Relaxed structures from a DFT study of a free-standing (111) film of 6 cation layers cut from polar orthorhombic (Pca21) Hf0.5Zr0.5O2; polar axis c, Hf and Zr in alternate planes, with 1 × (OH⁻ added on the positive face and H⁺ added on the negative face) per 45 Å² cell

They can include metastable forms, forms that only their symmetry keeps from distorting, and reference structures, such as a clean host or a free molecule. Many lattices were held, and may come from another functional. Learned potentials proposed many of the starting structures, and made any amorphous part.

A film (2 H, 12 Hf, 49 O and 12 Zr atoms), relaxed in r2SCAN+rVV10:
75
Lattice="7.1419 0 0 3.5415 6.3552 0 0 0 32.9" pbc="T T F"
H 5.725 3.847 7.021
O 5.679 4.623 7.587
O 0.711 0.365 8.091
O 8.726 5.707 8.075
O 3.696 2.551 8.209
Zr 3.617 4.899 8.702
O 6.881 2.614 8.932
Hf 5.274 1.274 8.997
Zr 1.859 1.734 8.971
Hf 7.182 4.662 9.098
O 3.379 0.319 9.609
O 9.084 3.743 9.756
O 5.046 4.736 10.088
O 6.327 0.048 10.273
O 4.633 2.087 10.879
O 1.592 1.433 10.998
O 7.251 4.637 11.271
Zr 3.495 0.469 11.763
Hf 8.822 3.376 11.923
Zr 5.346 3.717 11.869
Hf 7.185 0.242 12.066
O 3.33 4.514 12.188
O 6.972 2.306 12.554
O 5.472 5.786 12.756
O 5.171 0.234 12.87
O 2.863 2.044 13.107
O 8.174 4.09 13.854
O 5.161 3.444 13.972
O 7.257 0.301 14.29
Zr 7.035 2.48 14.695
Zr 8.922 5.72 14.803
Hf 5.234 5.376 14.894
O 3.367 0.171 15.037
Hf 3.591 2.271 14.995
O 3.378 4.317 15.52
O 5.45 1.447 15.678
O 1.6 2.223 15.787
O 6.427 4.068 16.067
O 4.618 6.093 16.824
O 8.717 5.47 16.913
O 3.667 2.311 17.237
Zr 3.45 4.492 17.657
Hf 5.246 1.035 17.823
Zr 1.79 1.394 17.751
Hf 7.146 4.289 17.945
O 6.926 2.181 17.959
O 6.932 6.334 18.468
O 8.997 3.472 18.628
O 5.159 4.218 18.733
O 9.997 6.092 19.005
O 4.661 1.723 19.77
O 1.607 1.153 19.874
O 7.215 4.335 20.189
Zr 3.462 0.161 20.59
Zr 5.35 3.386 20.699
Hf 8.784 3.078 20.818
O 3.34 4.199 20.894
Hf 3.561 6.327 20.876
O 6.949 1.987 21.436
O 5.395 5.498 21.551
O 8.73 6.187 21.675
O 2.913 1.763 21.955
O 5.163 3.204 22.784
O 8.167 3.771 22.753
O 0.099 0.024 23.15
Zr 7.035 2.143 23.64
Hf 5.142 5.031 23.63
Zr 8.868 5.506 23.618
O 6.854 6.145 23.848
Hf 3.445 2.022 23.852
O 5.296 1.191 24.445
O 3.328 4.15 24.373
O 1.598 1.817 24.612
O 6.36 3.793 24.983
H 6.132 3.534 25.879
